Computed values

Within r²SCAN on HSE06 geometries, the In-N pair (In_{Zn}–N_{O}) in zinc oxide (charge +1, spin 1/2, about C1 symmetry, nucleus: Zn with 3 O at 1.96 to 1.99 Å and 1 N at 1.98 Å, 1.98 Å from the atom with the most spin) is found to have a quadrupole coupling eQVzz/h of ⁶⁷Zn of 9.56 MHz and a net spin on the atom (in its Voronoi cell) of 0.023 electrons.